{"formula": "cubic Cd4Te3S", "sg": "P-43m, cubic", "xc": "r2SCAN meta-GGA", "mass density [g/cm3]": 5.510, "average nearest-neighbor distance [Å]": 2.684, "lattice parameter a [Å]": 6.387, "average distance from Te to its 4 nearest neighbors [Å]": 2.826, "average distance from S to its 4 nearest neighbors [Å]": 2.598}